Simulation summary

Calculations on monoclinic Bi₅Ti₂O₁₂ [C2/m] with DFT-r2SCAN (remark: the magnetic order is undecided) yield a largest atomic moment of 0.15 μB, a magnetisation of 0.04 T, a size of the spin polarisation at Fermi level of 5 % and a lead of parallel spins over the best other order of 3 meV per magnetic atom.
Calculations on monoclinic trititanium pentoxide (Ti₃O₅) [C2/m] with DFT-r2SCAN (remark: the magnetic order is undecided) yield a largest atomic moment of 0.42 μB, a magnetisation of 0.00 T, a size of the spin polarisation at Fermi level of 0.00 % and a lead of parallel spins over the best other order of -6 meV per magnetic atom.